CoLaMg2Ba in P4/mmm, No. 123, neutral cobalt-site vacancy (VCo), 30-atom simulation cell | v2-sregTM | density of states N(E) averaged over approximately EF ± 0.4 eV 0.760 states/eV per atom
Sc6InGa5 in Immm | r²SCAN | unit-cell edge length a 4.752 Å | cell length b 6.833 Å | lattice parameter c 14.24 Å
Pd4Ni3La2 in Fmmm, No. 69 | HSE06 | atomic volume 17.0 A^3/atom
(010) GaInAsSb surface in Cm, No. 8, 4.3 Å slab | r²SCAN | electron affinity χ 3.67 eV
Sc2NbZn in P4/mmm, (110) surface, 4.3 Å film | N12 | density of states N(E) averaged over approximately EF ± 0.2 eV 1.052 states/eV per atom
ZnRh2Ir in I4/mmm, No. 139 | PBEsol+DMFT | maximum long-time d-shell magnetic moment in the paramagnetic phase 0.067 Bohr magnetons | largest instantaneous d-shell magnetic moment 1.234 Bohr magnetons | mass enhancement factor 1.106
SnIn3Cu4 in Pmm2, No. 25, neutral indium on the tin site (InSn), 32 atoms per supercell, pure elements as reference | HSE06 (remark: doubtful: it includes the strain energy of another functional's geometry) | formation energy E_f -0.11 eV
La2RhIn8 in Cmmm, Pb substituting for In (site 1 of 3), 1 in 24 | OFR2 (remark: doubtful: it includes the strain energy of another functional's geometry) | substitution energy 0.02 eV
Al6P5Sb in C2, No. 5 | HSE06 | formation energy from the elements -0.63 eV/atom
Sn4Ti6Zr in C2/m, No. 12, aluminum incorporated on the tin sublattice (AlSn) (12-fold site), 1-in-12 replacement | vdW-DF2 | density of states N(E) averaged over approximately EF ± 0.4 eV 1.110 states/eV per atom
Ag3AuSe2 in R32, (10-10) surface, 6.3 Å film | HSE06 | electron affinity χ 4.19 eV
(10-11) CoAs2O6 surface in P-31m, No. 162, 6.1 Å slab | r²SCAN (remark: not the ground state) | E_surf 1.04 J/m2
Al2Ga3PAs4 in P1, No. 1, tellurium incorporated on the arsenic sublattice (TeAs) (site 4 of 4), 1-in-12 replacement | MACE-MPA-0 (machine-learned potential) | substitution energy 0.13 eV
AsTe2 in C2/m, No. 12 | r²SCAN | formation energy from the elements 0.04 eV/atom
(110) ZnCu2Au surface in Pmmm, No. 47, 8.7 Å slab | HSE06 | density of states N(E) averaged over approximately EF ± 0.2 eV 0.255 states/eV per atom
(110) CoFe3Mn surface in Imm2, No. 44, 7.9 Å slab | r²SCAN | net spin moment 2.62 μB per atom